Calculated properties

Calculations on ScCoSi in Pnma with LDA yield a DOS within ~0.4 eV of EF of 0.552 states/eV per atom.